Simulation summary

We ran HSE06 hybrid DFT on a Mg_Ga center in wurtzite GaN [No. 186] (charge 0, spin 1/2, about C1 symmetry, nucleus: Ga with 4 N at 1.91 to 1.96 Å, 1.91 Å from the atom with the most spin, mean of 2 alike, the higher in isotropic coupling's size of 2 such) (remark: may not be the lowest state of this charge; the cell is far too small for this state) and found that its e²qQ/h for ⁶⁹Ga is -11.1 MHz, its quadrupolar asymmetry parameter ηQ is 0.15, its N↑ − N↓ in the atom's Voronoi cell is -0.002 electrons, its PAW-sphere s spin population of the atom is -0.002 electrons, its l = 1 component of the spin population in the atom's PAW sphere is -0.001 electrons and its integrated d spin density inside the atomic PAW sphere is 0.003 electrons.
We ran HSE06 hybrid DFT on F on O's site next to a vacancy of Ga in β-Ga2O3 [C2/m] (charge -1, spin 1/2, on the Ga site with 4 O at a mean 1.84 Å and the O site with 3 Ga at a mean 1.91 Å, about Cs symmetry, nucleus: Ga with 6 O at 1.96 to 2.04 Å, part of the defect, 3.71 Å from the atom with the most spin) and found that its e²qQ/h for ⁶⁹Ga is 20.9 MHz, its quadrupolar asymmetry parameter ηQ is 0.47 and its N↑ − N↓ in the atom's Voronoi cell is 0.000 electrons.